Simulation summary

crystal, system, functional, remark, segregation energy relative to an interstitial site in bulk Cu (negative = favorable segregation) [eV]
H at the Σ19 (331)[1-10] symmetric tilt grain boundary in fcc Cu, "substituting for Cu 0.8 Å from the boundary plane, one solute atom per 1.11 nm²", DFT-r2SCAN, this method missed its lab check; the solute relaxes over 1 Å off that site, 0.54